Simulation summary

formula & symmetry & method & elastic constant C33 [GPa] & elastic constant C44 [GPa] & Poisson's ratio (Hill average) & longitudinal speed of sound in a polycrystal [km/s] & transverse speed of sound in a polycrystal [km/s] & elastic Debye temperature [K] \\
\hline
tetragonal ordered Zr$_{0.25}$Ti$_{0.75}$Zn & P4mm & DFT-PBEsol & 163.7 & 78.70 & 0.295 & 5.296 & 2.855 & 377.9 \\